First-principles data

Within LAK on r2SCAN geometries, a Zn atom (bonded to 4 O; 3.82 Å from the defect) at interstitial H (charge -1; as a hydroxyl; nearest metals Zn at 2.3 Å, Zn at 2.5 Å, Ga at 2.6 Å, Zn at 2.6 Å and Ga at 2.7 Å) in am-InGaZnO₄ (remark: such values missed their lab check; a learned potential made the glass; metals trap two of the electrons, and in HSE06 such forms are almost never as stable as charge +1) is found to have a C_Q(⁶⁷Zn) of 22.7 MHz.